When H_i near the a-HfO2/a-Al2O3 interface (on the a-Al2O3 side, 1.4 Å from interface 2, bonds: 1 O at charge +1, 2 Hf at charge -1) is calculated with HISS (remark: one site in one model; not converged with the cell's size; its depth differs with its charge; the same calculation in HSE06 missed its lab check), the (+1/-1) charge transition level above the VBM of amorphous HfO2 is 3.80 eV.
We ran r²SCAN on O vacancy in the vicinity of the a-SiO2/a-HfO2 interface (z = 3.1 Å into a-SiO2 (z = 0 at interface 1), bonding neighbors: 2 Si) (remark: one site in one model; one charge is only metastable; the same calculation in HSE06 missed its lab check) and found that its (-1/-2) charge transition level above the VBM of amorphous HfO2 is 4.78 eV.
We ran HSE on H_i near the a-HfO2/a-In2O3 interface (on the a-HfO2 side, 0.5 Å from interface 2, bonds: 1 O at charge +1, 2 In at charge -1) (remark: one site in one model; one charge is only metastable; its depth differs with its charge; this method missed its lab check) and found that its (+1/-1) charge transition level above the VBM of amorphous HfO2 is 3.44 eV and its trap level (+1/-1) below EC of a-HfO2 is 2.11 eV.
When an S vacancy near the interface of amorphous HfO2 on monolayer MoS2 (in monolayer MoS2, 1.5 Å from interface 2, coordinated by 3 Mo) is calculated with HSE06+D3(BJ) (remark: one site in one model; a broken-symmetry spin state; this method missed its lab check), the (-1/-2) charge transition level above the VBM of amorphous HfO2 is 2.90 eV and the trap level (-1/-2) below EC of a-HfO2 is 2.65 eV.
When F_i near the a-HfO2/a-InGa3Zn2O8 interface (0.1 Å from interface 1 in the amorphous HfO2 layer, with 1 Hf and 1 Zn nearest neighbors at charge +1 versus 2 Hf and 1 Zn at charge -1) is calculated with HSE (remark: one site in one model; this method missed its lab check), the (0/-1) charge transition level above the VBM of amorphous HfO2 is 0.71 eV and the trap level (0/-1) below EC of a-HfO2 is 4.85 eV.
We ran HSE on threefold-coordinated Si atom bonded to two Si and one O, close to the HfO2/Si(001) interface (depth 0.5 Å in the Si, upper (001) face against HfO2, interface 1) (remark: one site in one model; this method failed its lab check) and found that its (0/-1) charge transition level above the VBM of amorphous HfO2 is 3.20 eV and its trap level (0/-1) below EC of a-HfO2 is 2.35 eV.
When H_i near the a-HfO2/a-InGaZn4O7 interface (on the a-InGaZn4O7 side, 6.4 Å from interface 2, bonds: 1 O at charge +1, 1 Ga at charge -1) is calculated with HSE (remark: one site in one model; one charge is only metastable; this method missed its lab check), the (+1/-1) charge transition level above the VBM of amorphous HfO2 is 3.60 eV and the trap level (+1/-1) below EC of a-HfO2 is 1.95 eV.
We ran HSE on an O vacancy near the interface of amorphous HfO2 on amorphous InGaZnO4 (0.8 Å into the amorphous HfO2 from interface 1, at a site bonded to 1 Ga + 2 Hf + 1 Zn) (remark: one site in one model; one charge is only metastable; a nearby site is lower; a lower state of another sort isn't counted; includes a wider rearrangement of the stack; not converged with the cell's size; a lower structure may be missing; this method missed its lab check) and found that its (+2/0) charge transition level above the VBM of amorphous HfO2 is 3.62 eV and its trap level (+2/0) below EC of a-HfO2 is 1.94 eV.
When Ag_i near the a-HfO2/a-In3GaZn2O8 interface (0.5 Å into the amorphous In3GaZn2O8 from interface 2, bonded to 4 O at charge +3, bonded to 3 O + 1 Zn at charge +1) is calculated with HSE (remark: one site in one model; the glass itself may hold the carrier; includes a wider rearrangement of the stack; this method missed its lab check), the (+2/+1) charge transition level above the VBM of amorphous HfO2 is 0.89 eV and the trap level (+2/+1) below EC of a-HfO2 is 4.67 eV.